According to GGA-PBE, SnGeBiSb3Te8 (Pm, No. 6) has an E_mix (ref. Ge2BiSb3Te8 and Sn2BiSb3Te8, both Pm) of 2.919 meV atom⁻¹.